Calculated properties

reduced-density amorphous InGaZnO4 (ρ = 4.75 g cm⁻³), Zn atom (bonded to 3 O and 1 H; to 4 O without the defect; 1.86 Å from the defect) at an O vacancy holding two H (charge 0; as two H on metals; the missing O was bonded to 1 In and 3 Zn; nearest metals Zn at 1.9 Å, In at 2.0 Å, Zn at 2.1 Å, Zn at 2.9 Å and Zn at 3.1 Å) by LAK on r²SCAN geometries (remark: such values missed their lab check; a learned potential made the glass) => quadrupole coupling C_Q of ⁶⁷Zn 28.7 MHz